With r2SCAN meta-GGA, we obtain for a Pt₃Nb/a-ZrO₂ gate stack (remark: a learned potential made the glass; this method failed a lab check: effective work function on HfO₂) an effective workfunction Φ_eff of 4.64 eV.
With HSE06 + SOC, we obtain for MgSe/ZnSe₁₋ₓTeₓ (x = 0.4375), strained to ZnSe₀.₃₇₅Te₀.₆₂₅ (001) a conduction-band edge of ZnSe₀.₅₆₂₅Te₀.₄₃₇₅ above that of MgSe of -0.241 eV, a valence-band edge of MgSe above that of ZnSe₀.₅₆₂₅Te₀.₄₃₇₅ of -1.43 eV, a calculated E_g(MgSe) of 3.52 eV and a calculated E_g(ZnSe₀.₅₆₂₅Te₀.₄₃₇₅) of 1.85 eV.
With r2SCAN+rVV10, we obtain for Fm-3m Au(100) on P4/nmm BaZrN2(001) (remark: this method failed a lab check: work of separation) an ideal work of separation of 0.991 J/m^2.
Calculations on tetragonal Zr₃Si(110)/M'-GdTaO₄(001) with r2SCAN+rVV10 yield a minimum distance across the interface d_min of 2.14 angstrom and an interfacial dipole energy of 0.169 eV.
With r2SCAN+rVV10, we obtain for orthorhombic NiGe(101)/cubic CoSi₂(110) an ideal work of separation of 3.35 J/m^2, a minimum distance across the interface d_min of 2.17 angstrom and a contact potential difference Φ(NiGe) − Φ(CoSi₂) of -0.358 eV.
Calculations on tetragonal SrWO₄(001)/tetragonal LiOH(001) with r2SCAN+rVV10 yield an ideal work of separation of 0.301 J/m^2, a minimum distance across the interface d_min of 1.74 angstrom and an interfacial dipole energy of 0.931 eV.
With r2SCAN+rVV10 with HSE06 band edges, we obtain for the cubic BaO(100)/tetragonal CdZnTe₂(001) [zincblende (100)] heterointerface a valence-band edge of BaO above that of CdZnTe₂ of -1.48 eV and a conduction-band edge of BaO above that of CdZnTe₂ of 0.214 eV.
With r2SCAN+rVV10, we obtain for monoclinic MgV₂O₆(001)/tetragonal Ga₂AsP(100) [zincblende (110)] an ideal work of separation of 0.481 J/m^2, a minimum distance across the interface d_min of 1.97 angstrom and an interfacial dipole energy of -0.0120 eV.
Calculations on a film of hcp Os(0001) on half-Heusler VFeSb(110) with r2SCAN+rVV10 with HSE06 band edges (remark: this method failed a lab check: a barrier's change between two metals on one substrate) yield an n-SBH of 0.570 eV and a p-SBH of 0.875 eV.
Calculations on the tetragonal AgInS₂(110)/tetragonal CdSnP₂(110) heterointerface with r2SCAN+rVV10 with HSE06 band edges yield a valence-band edge of AgInS₂ above that of CdSnP₂ of -0.474 eV and a conduction-band edge of AgInS₂ above that of CdSnP₂ of -0.219 eV.
Calculations on the cubic Rb₂O(111)/cubic Ge(111) heterointerface with r2SCAN+rVV10 with HSE06 band edges yield a valence-band edge of Rb₂O above that of Ge of -0.753 eV and a conduction-band edge of Rb₂O above that of Ge of 1.32 eV.
With r2SCAN+rVV10 with HSE06 band edges, we obtain for the hexagonal BeO(101̄0)/orthorhombic BaSiO₃(001) heterointerface a valence-band edge of BeO above that of BaSiO₃ of -0.286 eV and a conduction-band edge of BeO above that of BaSiO₃ of 2.85 eV.
With r2SCAN+rVV10 with HSE06 band edges, we obtain for Fm-3m RbF(100) on I-42d CuInSe2(110) a valence-band edge of RbF above that of CuInSe₂ of -3.41 eV and a conduction-band edge of RbF above that of CuInSe₂ of 3.59 eV.
Calculations on a film of cubic ScPt₃(100) on rock-salt LiF(100), fit 2 with r2SCAN+rVV10 with HSE06 band edges (remark: this method failed a lab check: a barrier's change between two metals on one substrate) yield an n-SBH of 5.09 eV and a p-SBH of 6.76 eV.
Calculations on chalcopyrite CaGeN₂(110)/tetragonal Ga₂AsP(100) [zincblende (110)], fit 2 with r2SCAN+rVV10 yield an ideal work of separation of 1.37 J/m^2, a minimum distance across the interface d_min of 1.90 angstrom and an interfacial dipole energy of -1.60 eV.
With r2SCAN+rVV10, we obtain for A15 Nb₃Au(111)/orthorhombic AgCu₂PS₄(010) (remark: this method failed a lab check: work of separation) an ideal work of separation of 3.10 J/m^2.
With r2SCAN+rVV10 with HSE06 band edges, we obtain for the tetragonal Sr₄As₂O(101)/wurtzite-derived Zn₂PN₃(100) heterointerface a valence-band edge of Sr₄As₂O above that of Zn₂PN₃ of 2.06 eV and a conduction-band edge of Sr₄As₂O above that of Zn₂PN₃ of -0.404 eV.
With r2SCAN+rVV10 with HSE06 band edges, we obtain for Fm-3m HgF2(111) on Fm-3m CaO(100) a valence-band edge of HgF₂ above that of CaO of -1.73 eV and a conduction-band edge of HgF₂ above that of CaO of -4.55 eV.
With r2SCAN+rVV10, we obtain for tetragonal AgInSe₂(101)/tetragonal CuInSe₂(103) an ideal work of separation of 0.629 J/m^2, a minimum distance across the interface d_min of 2.62 angstrom and an interfacial dipole energy of -0.109 eV.
With HSE06 + SOC, we obtain for AlAs₁₋ₓPₓ (x = 0.1875)/AlAs₁₋ₓPₓ (x = 0.625), strained to GaP (001) a conduction-band edge of AlAs₀.₃₇₅P₀.₆₂₅ above that of AlAs₀.₈₁₂₅P₀.₁₈₇₅ of -0.0601 eV, a valence-band edge of AlAs₀.₈₁₂₅P₀.₁₈₇₅ above that of AlAs₀.₃₇₅P₀.₆₂₅ of 0.280 eV, a calculated E_g(AlAs₀.₈₁₂₅P₀.₁₈₇₅) of 1.68 eV and a calculated E_g(AlAs₀.₃₇₅P₀.₆₂₅) of 1.90 eV.
With r2SCAN meta-GGA, we obtain for NbO₆Sr₂Y in P2₁/c a minimum matching area on GaN(0001) within 2% lattice mismatch of 114 Å² and a strain ε at the optimal simple lattice match with GaN(0001) of 8.2 %.
Calculations on tetragonal YPO₄(110)/tetragonal Ba₂ZrO₄(001) with r2SCAN+rVV10 yield an ideal work of separation of 0.760 J/m^2, a minimum distance across the interface d_min of 2.16 angstrom and an interfacial dipole energy of 2.85 eV.
With a dielectric-dependent hybrid + SOC, we obtain for BaTiₓGe₁₋ₓO₃ (x = 0.75)/CaSnO₃, strained to BiAl₀.₂₅Sc₀.₇₅O₃ (001) (remark: this method failed a lab check: barrier for electrons) a conduction-band edge of CaSnO₃ above that of BaTi₀.₇₅Ge₀.₂₅O₃ of 0.689 eV.
With r2SCAN+rVV10, we obtain for F-43m CuI(110) on Fd-3m Si(100), fit 3 a minimum distance across the interface d_min of 2.21 angstrom and an interfacial dipole energy of -0.163 eV.